DFT results

crystal; symmetry; experimental value; functional; energy of formation [eV per atom]
Cs5P5Se12; P-4; -; DFT-LDA; -0.62
orthorhombic Mo2C (molybdenum carbide); Pbcn; formation enthalpy -52.3 kJ/mol (orthorhombic, 298 K); rVV10; -0.06
huntite-type GdFe3(BO3)4; -; -; r²SCAN+rVV10; -2.44
Ni2SiO4; Fd-3m; formation enthalpy -328 kcal/mol (spinel, 298 K); PBE0; -2.11
CaWO4; I41/a; formation enthalpy -392.5 kcal/mol, or -2.837 eV/atom (298 K); B3LYP; -2.89
monoclinic Ba6SbB3S12; P21/c; -; vdW-DF2; -1.60
Pd3P2S8; P-3m1; -; r²SCAN0; -0.49
orthorhombic NaAsSe2; Pbca; -; revPBE; -0.53